{"compound": "Y3HfFe8", "space_group": "R3m", "method": "r²SCAN", "ωp [eV]": 2.71, "root mean square (RMS) electron velocity on the Fermi surface [×10⁵ m/s]": 2.56, "bulk resistivity × electron mean free path [×10⁻¹⁶ Ω m²]": 24.1, "lowest free-carrier plasma energy [eV]": 2.70, "largest principal value of ωp [eV]": 2.72, "ρλ along the most favorable axis [×10⁻¹⁶ Ω m²]": 23.9}